{"formula": "low-density a-InGaZnO4 (ρ = 5.53 g/cm³)", "case": "In atom (neighbours O at 2.06, 2.13, 2.18, 2.21, 2.22 and 2.33 Å; nearest metal Ga at 3.02 Å; 3.66 Å from the defect) at an O vacancy holding one H (charge 0; as H on metal; the missing O was bonded to 3 In and 1 Ga; nearest metals Ga at 1.9 Å, In at 2.6 Å, In at 2.6 Å, In at 3.2 Å and Ga at 3.2 Å)", "xc": "r2SCAN", "remark": "not checked against measurements; a learned potential made the glass; this method's Ga and In couplings were 30 to 70% too small in two measured radicals; the isotropic part lacks core polarization; this form is never the stable one in HSE06", "¹¹⁵In isotropic hyperfine coupling constant [MHz]": 26.0, "smallest-magnitude principal value of the ¹¹⁵In hyperfine tensor [MHz]": 23.5, "principal value of A(¹¹⁵In) with the second-largest magnitude [MHz]": 24.1, "¹¹⁵In HFCC (largest-magnitude principal component) [MHz]": 30.4}